First-principles data

alpha-SnS, sheet, layer count 2 by r2SCAN+rVV10 => electron affinity 3.3 eV [lab value: SnS (Pnma): electron affinity = 3.65 eV (single crystal, 300 K, XPS and IPES)]
In2GaAlN4 (010) surface in Cm, 5.0 Å thick by AM05 => electron affinity 4.4 eV
orthorhombic CaCl2 (010) surface in Pnnm, 16.2 Å thick by HSE06@PBE => electron affinity 2.0 eV
NaAgO (110) surface in F-43m, 8.1 Å thick by PBE => electron affinity 3.4 eV
BiSbSTe2, sheet by PBE (remark: doubtful) => electron affinity 4.0 eV
CuInSeS (010) surface in Cc, 4.0 Å thick by r2SCAN => electron affinity 3.8 eV
SiO2, (0001) film, thickness of about 9 Å, with substitution of the outermost O by S by PBEsol => electron affinity 4.2 eV
WSeS in C2/m, sheet, 3 layers by rev-vdW-DF2 => electron affinity 4.0 eV
rocksalt BaTe (110) surface, 19.7 Å thick by RPBE+D3 => electron affinity 2.5 eV [lab value: BaTe (cubic, Fm-3m): electron affinity = 1.43 eV (298 K)]
ordered CsBr0.5Cl0.5 (11-20) surface in R-3m, 7.5 Å thick by PBE => electron affinity 1.5 eV
MgO, (001) film, thickness of about 8 Å, with substitution of the outermost Mg by Zn by r2SCAN+rVV10 => electron affinity 3.1 eV
chalcopyrite CuInTe2 (110) surface, 4.4 Å thick by LDA => electron affinity 4.1 eV
BiSbTe3 in R3m, sheet, layer count 2 by vdW-DF (remark: doubtful) => electron affinity 4.3 eV
Al3NPAs (11-20) surface in P3m1, 5.5 Å thick by WC => electron affinity 4.6 eV
Sr2PbO4-type Cd2SnO4 (010) surface, 14.9 Å thick by PBEsol => electron affinity 5.4 eV
ordered Ga0.5Al0.5As, (11-20) film, ≈8-Å-thick layer, film plane {110} in the underlying cubic frame by PBEsol => electron affinity 4.2 eV
hexagonal-diamond Ge (0001) surface, d_slab = 13.4 Å, hydrogen termination by HSE06 => electron affinity 4.0 eV
GeSiO4 in P21, (001) surface, 14.1 Å film by PBE => electron affinity 5.1 eV
CuPt-ordered GaP0.5As0.5 (11-20) surface, 3.9 Å thick by PBE => electron affinity 3.7 eV
InAs, (110) film, thickness of about 13 Å, with substitution of the outermost As by Sb by r2SCAN+D3(BJ)-ATM => electron affinity 4.2 eV
ZrSiO4 (100) surface in I-4m2, 5.6 Å thick by HSE06@PBE => electron affinity 2.1 eV
ZrO2 (100) surface in Pca2_1, 5.3 Å thick by PBEsol => electron affinity 3.6 eV [lab value: ZrO2 (phase not stated): electron affinity = 2.5 eV]
CsKSnCl6 (110) surface in F-43m, 11.2 Å thick by PBE => electron affinity 4.7 eV
In2Ga4SeS5, sheet by r2SCAN (remark: doubtful) => electron affinity 4.0 eV